Computed values

Task: estimate the WC result for platinum incorporated on the gold sublattice (Pt_{Au}) in AuCu4La (F-43m, #216) (substituted fraction x = 1/4).
Answer: density of electronic states g(E) within roughly 0.4 eV on either side of the Fermi level 0.475 states/eV per atom